According to ωB97X-D3(BJ), the transition state of the gas-phase ligand exchange Ti(N(CH3)2)2Cl2 + Al(CH3)3 → Ti(N(CH3)2)2(CH3)Cl + Al(CH3)2Cl (singlet path, step 1 of 2) has an abs(ν_imag) of 67 cm^-1 and an overall charge on the first reactant's atoms by Hirshfeld (stockholder) partitioning of 0.11 e.

According to ωB97X-D3(BJ), the transition state of the gas-phase abstraction Rh(EtCp)(CO)2 + NH2 → Rh(cyclo[C(CHCH3)CHCHCHCH])(CO)2 + NH3 (doublet path) has an abs(ν_imag) of 1655 cm^-1, an overall charge on the first reactant's atoms by Hirshfeld (stockholder) partitioning of 0.10 e and an excess of spin-up over spin-down electrons on the first reactant's atoms of 0.42.

At the ωB97X-D3(BJ) level, the transition state of the gas-phase ligand exchange Pt(CH2CHCH2)2 + SiH3N(CH3)2 → Pt(CH2CHCH2)(N(CH3)2) + SiH3CH2CHCH2 (singlet path, step 1 of 2) shows an abs(ν_imag) of 174 cm^-1 and an overall charge on the first reactant's atoms by Hirshfeld (stockholder) partitioning of 0.22 e.

At the ωB97X-D3(BJ) level, the transition state of the gas-phase protolysis SiCl(CH3)3 + PH3 → CH3SiCl(CH3)PH2 + CH4 (singlet path) shows an abs(ν_imag) of 914 cm^-1, an additional inter-reactant Si–H bond distance of 1.68 angstrom, a Mayer bond order for the additional inter-reactant Si-H bond of 0.25 and an overall charge on the first reactant's atoms by Hirshfeld (stockholder) partitioning of 0.12 e.

According to ωB97X-D3(BJ), the gas-phase silyl-transfer TS leading from the reactants Ta(CH3O)5 and SiH4 to the products Ta(CH3O)4(SiH3) and CH3OH (singlet path) has an abs(ν_imag) of 1177 cm^-1, an additional inter-reactant Ta–H bond distance of 2.11 angstrom, a Mayer bond order for the additional inter-reactant Ta-H bond of 0.15 and an overall charge on the first reactant's atoms by Hirshfeld (stockholder) partitioning of 0.11 e.

According to ωB97X-D3(BJ), the transition state of the gas-phase protolysis Pt(CH3)3Cp + PH3 → Pt(CH3)2(PH2)Cp + CH4 (singlet path) has an abs(ν_imag) of 1014 cm^-1, an additional inter-reactant Pt–H bond distance of 1.67 angstrom, a Mayer bond order for the additional inter-reactant Pt-H bond of 0.31 and an overall charge on the first reactant's atoms by Hirshfeld (stockholder) partitioning of 0.08 e.

According to ωB97X-D3(BJ), the transition state of the gas-phase silylation Ti(CH3)2Cp2 + SiH4 → Ti(SiH3)(CH3)Cp2 + CH4 (singlet path) has an abs(ν_imag) of 715 cm^-1, an additional inter-reactant Ti–H bond distance of 1.74 angstrom, a Mayer bond order for the additional inter-reactant Ti-H bond of 0.32, an additional inter-reactant C–Si bond distance of 2.53 angstrom, a Mayer bond order for the additional inter-reactant C-Si bond of 0.19 and an overall charge on the first reactant's atoms by Hirshfeld (stockholder) partitioning of 0.07 e.

According to ωB97X-D3(BJ), the transition state of the gas-phase oxygen transfer Mo(CH2CHCHCH2)2 + N2O → MoO(CH2CHCHCH2)2 + N2 (singlet path) has an abs(ν_imag) of 201 cm^-1, a Mo–N bond length for the shorter additional bond between the two reactants of 1.93 angstrom, a Mayer bond order of the shorter additional Mo-N bond between the two reactants of 0.77, a r(Mo-N) for the longer additional inter-reactant bond of 2.70 angstrom, a Mayer bond order of the longer additional Mo-N bond between the two reactants of 0.53 and an overall charge on the first reactant's atoms by Hirshfeld (stockholder) partitioning of 0.46 e.

According to B3LYP-D4/C-PCM, the first transition state in the aqueous cleavage of the Hf-O bond of Hf(OH)3-OAl(OH)2(H2O) (a cluster model of doped or mixed HfO2) by HF with H3O⁺ (3 further explicit waters, etchant at 1 mol/L, its parts already together, a path on which the metal first binds the new group; at this point: Hf-F forms) has a magnitude of the unstable-mode frequency of 91 cm^-1 and a forming bond–leaving group bond angle of 61 deg.